{"formula": "Pb4Se3Cl2", "sg": "No. 164", "xc": "r2SCAN+rVV10", "max(⟨me*⟩, ⟨mh*⟩) [m₀]": 0.55}
{"formula": "NaCuHfSe2S", "sg": "No. 63", "xc": "DFT-r2SCAN", "max(⟨me*⟩, ⟨mh*⟩) [m₀]": 0.54}
{"formula": "KCaI3", "sg": "Cmcm", "xc": "r2SCAN+rVV10", "max(⟨me*⟩, ⟨mh*⟩) [m₀]": 1.69, "ratio of the larger to the smaller of the average electron and hole effective masses": 2.50}
{"formula": "BaSn2O3", "sg": "No. 166", "xc": "DFT-r2SCAN", "max(⟨me*⟩, ⟨mh*⟩) [m₀]": 0.42}
{"formula": "antimony phosphate (SbPO4)", "sg": "No. 11", "xc": "DFT-r2SCAN", "max(⟨me*⟩, ⟨mh*⟩) [m₀]": 2.46, "ratio of the larger to the smaller of the average electron and hole effective masses": 2.36}
{"formula": "Mg3In2N4", "sg": "No. 5", "xc": "DFT-r2SCAN", "max(⟨me*⟩, ⟨mh*⟩) [m₀]": 1.49}
{"formula": "BaCd2P2", "sg": "No. 164", "xc": "DFT-r2SCAN", "max(⟨me*⟩, ⟨mh*⟩) [m₀]": 0.43}
{"formula": "PtGeS", "sg": "No. 29", "xc": "r2SCAN+rVV10", "max(⟨me*⟩, ⟨mh*⟩) [m₀]": 0.42}
{"formula": "Sb2(AsO4)(PO4)", "sg": "No. 11", "xc": "DFT-r2SCAN", "max(⟨me*⟩, ⟨mh*⟩) [m₀]": 1.26, "ratio of the larger to the smaller of the average electron and hole effective masses": 1.17}
{"formula": "Tl3NbS4", "sg": "No. 217", "xc": "DFT-r2SCAN", "max(⟨me*⟩, ⟨mh*⟩) [m₀]": 1.92}
{"formula": "CsAgBr2", "sg": "Cmcm", "xc": "r2SCAN+rVV10", "max(⟨me*⟩, ⟨mh*⟩) [m₀]": 1.07, "ratio of the larger to the smaller of the average electron and hole effective masses": 3.14}
{"formula": "Ba3Pb5S8", "sg": "No. 160", "xc": "r2SCAN+rVV10", "max(⟨me*⟩, ⟨mh*⟩) [m₀]": 0.38}